Si-Si scission by HF2⁻(aq) (Si model cluster: SiH2(OH)-SiH(SiH3)2), microsolvated by 3 extra waters, 1 mol/L etchant, associative route by ωB97M-V/SMD//B3LYP-D4 (remark: this method missed its lab check) => Gibbs energy of the 2nd intermediate with respect to the infinitely separated reactants at 25 °C (bond ruptured, new group attached to the centre) 28.0 kJ/mol
breaking of the Si-O bond of Si(OH)3-OH by HF and H3PO4 together in aqueous medium, associative route in 1 M pre-associated etchant with 3 extra explicit solvent waters by ωB97M-V/C-PCM//B3LYP-D4 (remark: this method missed its lab check) => ΔG(IM2) relative to isolated reactants (adduct, T = 25 °C) 15.0 kJ/mol, free energy of adduct intermediate IM3 with respect to the isolated reactants at 25 °C 19.3 kJ/mol